Lu2 N1 S1 (#194) | PET-OMat-S (machine-learned potential) | elastic modulus C44 90.73 GPa | Poisson's ratio from the Hill-averaged bulk and shear moduli 0.217 | isotropic aggregate V_P 4.864 km/s | polycrystalline transverse sound velocity 2.922 km/s | elastic Debye temperature θ_D 378.4 K
Cu2 Ni1 W1 (#47), on the lattice of WPt2Ni | PBEsol | computed band gap 0.00 eV
ordered In0.2Ga0.8As0.8Sb0.2 (#160) | PET-OMAD-S (machine-learned potential) (remark: without LO-TO splitting) | highest phonon wavenumber at q = 0 (without LO–TO splitting) 257 cm^-1
C1 N1 Ta1 Zr1 (#186) | r2SCAN | electrical resistivity at 300 K 33.5 μΩ·cm